{"compound": "Co2FeAl", "space_group": "Fm-3m", "system": "Li substituting for Co, 12.5% Li", "method": "r2SCAN", "density of states within about 0.4 eV of the Fermi energy [states/eV per atom]": 0.347, "spin polarization near the Fermi level [%]": 1.55, "total magnetic moment per cell [Bohr magnetons]": 19.34, "largest on-site spin moment [Bohr magnetons]": 2.929}
{"compound": "Au2Zn2In", "space_group": "#139", "system": "substitutional Ge impurity at the In site (Ge_In), 1 of 5 replaced", "method": "r2SCAN+SOC", "density of states within about 0.4 eV of the Fermi energy [states/eV per atom]": 0.293}
{"compound": "Sr2ZnGa4Al3", "space_group": "#115", "method": "r2SCAN+SOC", "density of states within about 0.4 eV of the Fermi energy [states/eV per atom]": 0.234}
{"compound": "AuAl", "space_group": "P-6m2", "system": "In substituting for Al, 8.33% In", "method": "MS-B86bl", "density of states within about 0.4 eV of the Fermi energy [states/eV per atom]": 0.276}
{"compound": "HfRhGe", "space_group": "#157", "system": "neutral Rh antisite on the Hf site (Rh_Hf), calculated in a cell of 27 atoms", "method": "EV93", "density of states within about 0.4 eV of the Fermi energy [states/eV per atom]": 0.541}
{"compound": "LaAgIn5", "space_group": "#123", "system": "substitutional Sr impurity at the La site (Sr_La), 1 of 4 replaced", "method": "PBEsol+D3(BJ)", "density of states within about 0.4 eV of the Fermi energy [states/eV per atom]": 0.475}
{"compound": "Sc3Sb2Te", "space_group": "#194", "system": "neutral interstitial Te (Te_i), calculated in a cell of 48 atoms", "method": "LDA", "density of states within about 0.4 eV of the Fermi energy [states/eV per atom]": 0.428}
{"compound": "Y6CoNiTe2", "space_group": "#6", "method": "BEEF-vdW", "density of states within about 0.4 eV of the Fermi energy [states/eV per atom]": 0.909}
{"compound": "Y3Bi2S", "space_group": "#164", "system": "substitutional P impurity at the Bi site (P_Bi), 1 of 8 replaced", "method": "PBEsol", "density of states within about 0.4 eV of the Fermi energy [states/eV per atom]": 0.332}
{"compound": "Ca3Ni4Si4N3", "space_group": "I4/mmm", "system": "Al substituting for Si (site 1 of 2), 25% Al", "method": "LDA", "density of states within about 0.4 eV of the Fermi energy [states/eV per atom]": 0.286}
{"compound": "PrNiZn", "space_group": "#189", "method": "rev-vdW-DF2+U+SOC", "density of states within about 0.4 eV of the Fermi energy [states/eV per atom]": 0.687, "largest on-site spin moment [Bohr magnetons]": 1.870, "maximum absolute m_orb over all atomic sites [Bohr magnetons]": 0.492}
{"compound": "Ba2CuGa3Al4", "space_group": "#21", "system": "substitutional Tl impurity at the Ga site (Tl_Ga) (5-fold site), 1 of 9 replaced", "method": "r2SCAN", "density of states within about 0.4 eV of the Fermi energy [states/eV per atom]": 0.337}
{"compound": "Sr4Ag", "space_group": "#221", "system": "neutral interstitial N atom (N_i), calculated in a cell of 35 atoms", "method": "PBEsol", "density of states within about 0.4 eV of the Fermi energy [states/eV per atom]": 0.918}
{"compound": "Re3SnS4Te4", "space_group": "#160", "system": "substitutional As impurity at the Te site (As_Te) (next to 2 Re and 1 Sn), 1 of 16 replaced", "method": "PBEsol", "density of states within about 0.4 eV of the Fermi energy [states/eV per atom]": 0.404}
{"compound": "Si7C", "space_group": "#8", "method": "optB88-vdW", "density of states within about 0.4 eV of the Fermi energy [states/eV per atom]": 0.080}
{"compound": "cobalt distannide", "space_group": "#140", "method": "LDA", "density of states within about 0.4 eV of the Fermi energy [states/eV per atom]": 0.527}
{"compound": "Mn5ZnGa4", "space_group": "P4/mmm", "system": "Ge substituting for Ga (site 1 of 2), 5% Ge", "method": "r2SCAN", "density of states within about 0.4 eV of the Fermi energy [states/eV per atom]": 0.511, "spin polarization near the Fermi level [%]": -27.06, "total magnetic moment per cell [Bohr magnetons]": 73.69, "largest on-site spin moment [Bohr magnetons]": 3.350}
{"compound": "Zr3AlO", "space_group": "Cmcm", "system": "neutral Al vacancy, 30-atom cell", "method": "r2SCAN", "density of states within about 0.4 eV of the Fermi energy [states/eV per atom]": 0.605}
{"compound": "CaY3Si8", "space_group": "#115", "method": "PBEsol", "density of states within about 0.4 eV of the Fermi energy [states/eV per atom]": 0.388}
{"compound": "AgCu4Zn8", "space_group": "#12", "system": "neutral interstitial H atom (H_i), calculated in a cell of 26 atoms", "method": "HSE06", "density of states within about 0.4 eV of the Fermi energy [states/eV per atom]": 0.144}
{"compound": "Mo3Cr2N5", "space_group": "#187", "system": "neutral interstitial C atom (C_i), calculated in a cell of 40 atoms", "method": "LDA", "density of states within about 0.4 eV of the Fermi energy [states/eV per atom]": 0.608}
{"compound": "HfZrGa2", "space_group": "#5", "system": "neutral interstitial O atom (O_i), calculated in a cell of 32 atoms", "method": "r2SCAN", "density of states within about 0.4 eV of the Fermi energy [states/eV per atom]": 0.456}
{"compound": "HfZr2NbZn8", "space_group": "#8", "system": "neutral vacant Zr site (Va_Zr) (next to 1 Hf, 12 Zn and 3 Zr), calculated in a cell of 36 atoms", "method": "r2SCAN", "density of states within about 0.4 eV of the Fermi energy [states/eV per atom]": 0.759}
{"compound": "Pt2CuAl", "space_group": "P4/mmm", "system": "Sb substituting for Cu, 1 in 8", "method": "r2SCAN+D3(BJ)", "density of states within about 0.4 eV of the Fermi energy [states/eV per atom]": 0.262}
{"compound": "V2Ru3", "space_group": "#139", "method": "MS0", "density of states within about 0.4 eV of the Fermi energy [states/eV per atom]": 0.709}
{"compound": "Ni2Al", "space_group": "#62", "method": "HSE06", "density of states within about 0.4 eV of the Fermi energy [states/eV per atom]": 0.358}
{"compound": "Ca2Au3Sn2", "space_group": "#12", "method": "r2SCAN", "density of states within about 0.4 eV of the Fermi energy [states/eV per atom]": 0.301}
{"compound": "ScRuNiZn", "space_group": "F-43m", "system": "Nb substituting for Sc, 1 in 8", "method": "HSE06", "density of states within about 0.4 eV of the Fermi energy [states/eV per atom]": 0.374}
{"compound": "MgTiPd", "space_group": "#129", "method": "HSE06", "remark": "doubtful", "density of states within about 0.4 eV of the Fermi energy [states/eV per atom]": 0.368}
{"compound": "HfZr6In", "space_group": "P-6m2", "system": "neutral In interstitial, 24-atom cell", "method": "HSE06", "density of states within about 0.4 eV of the Fermi energy [states/eV per atom]": 0.709}
{"compound": "Ta2GaC MAX phase", "space_group": "#194", "system": "substitutional Al impurity at the Ta site (Al_Ta), 1 of 16 replaced", "method": "r2SCAN", "density of states within about 0.4 eV of the Fermi energy [states/eV per atom]": 0.321}
{"compound": "Zr3Ta2Ge3", "space_group": "#193", "system": "neutral vacant Zr site (Va_Zr), calculated in a cell of 32 atoms", "method": "HSE06", "density of states within about 0.4 eV of the Fermi energy [states/eV per atom]": 0.371}